Calculated properties

r2SCAN predicts that RbCuSb2Se4·H2O in Pnma, No. 62 has a mean Bader basin volume V_Bader of Rb of 27.9 Å3, a mean Bader basin volume V_Bader of Cu of 14.8 Å3, a mean Bader basin volume V_Bader of Sb of 23.8 Å3, a mean Bader basin volume V_Bader of O of 20.6 Å3, a mean Bader basin volume V_Bader of H of 2.7 Å3 and a mean Bader basin volume V_Bader of Se of 31.8 Å3.
r2SCAN predicts that F6LiPtTl in P-31c, No. 163 has a mean Bader basin volume V_Bader of Li of 3.0 Å3, a mean Bader basin volume V_Bader of Tl of 31.7 Å3, a mean Bader basin volume V_Bader of Pt of 12.4 Å3 and a mean Bader basin volume V_Bader of F of 15.3 Å3.